DFT results

Compound & Space group & System & Functional & Ionization energy [eV] \\
\hline
CoAl3O6 & R-3 & (10-14) surface, no spin & DFT-r2SCAN & 5.65 \\